Computed values

diamond (carbon), substitutional fluorine (FC), charge -1, spin 1, about C3v symmetry, nucleus: C with 4 C at 1.52 to 1.55 Å, 2.33 Å from the atom with the most spin, mean of 3 alike
functional: r2SCAN on HSE06 geometries
remark: in a test radical the isotropic part was over 25% off the all-electron value
isotropic ¹³C hyperfine coupling a: 20.1 MHz
axial ¹³C hyperfine coupling b (A∥ = a + 2b): 2.02 MHz

4H-carborundum [#186], carbon–phosphorus complex (C(i)–P(Si)), 4H polytype, charge 0, spin 1/2, on the hexagonal site of Si, about Cs symmetry, nucleus: C with 1 C at 1.40 Å and 3 Si at 1.83 to 1.88 Å, 1.4 Å from the atom with the most spin
functional: PBEsol on HSE06 geometries
isotropic ¹³C hyperfine coupling a: -3.46 MHz
axial ¹³C hyperfine coupling b (A∥ = a + 2b): 11.6 MHz
net spin on the atom (in its Voronoi cell): 0.122 electrons